Calculated properties

crystal  symmetry  system  method  result
trigonal Y3AsTe2  P-3m1  -  MACE-MPA-0 (machine-learned potential)  Hill shear modulus 33.35 GPa; polycrystalline Young's modulus (Hill) 85.22 GPa; elastic stiffness constant C11 109.0 GPa; elastic stiffness constant C12 32.46 GPa; elastic stiffness constant C13 51.40 GPa; elastic stiffness constant C33 86.49 GPa
Co4Pd  Immm  -  MACE-MPA-0 (machine-learned potential)  Θ_D (elastic) 448.9 K
tetragonal Ni8FeCr  P4/m  1 + 1 superlattice  SCAN  magnetic moment 1.09 μ_B/atom
tetragonal Co2DyBC  I4mm  -  SevenNet-l3i5 (machine-learned potential)  elastic stiffness constant C44 42.47 GPa; Voigt-Reuss-Hill Poisson ratio ν_VRH 0.323; polycrystalline longitudinal sound velocity 5.544 km s⁻¹; polycrystalline transverse sound velocity 2.835 km s⁻¹; Θ_D (elastic) 417.7 K